Compound; System; Functional; Remark; Result
CH3C(O)2CHC(CH3)O(a) → CH3C(CH)O(a) + CH3C(O)O(a) on the ruthenium (0001) surface; -; RPBE//rev-vdW-DF2; not checked against measurements; ΔE_r (each adsorbed species calculated separately) -1.66 eV
tetragonal P42/nmc Hf0.5Zr0.5O2 co-doped with La on 6.25% of cation sites and F on 3.12% of anion sites; fully relaxed, single Hf15Zr15La2O62F2 SQS; LDA; not checked against measurements; calculated band gap (counting any defect levels) 4.2 eV